Simulation summary

[r²SCAN+rVV10] otherwise hydrogen-covered (110) surface of silicon, reaction Ga(CH3)2* + H* → GaCH3* + CH4(g) (elimination from an adsorbed fragment; the group's CH3 leaves with the other site's H) at two bonded surface atoms (Ge-Ga(CH3)2 and Ge-H), A_cell = 1.25 nm²: C-H distance at the transition state (a bond that the reaction forms) = 1.44 Å, Ga-C distance at the transition state (a bond that the reaction breaks) = 2.19 Å, Ge-H distance at the transition state (a bond that the reaction breaks) = 1.86 Å, lower bound on the transition state's imaginary frequency = 1158 cm-1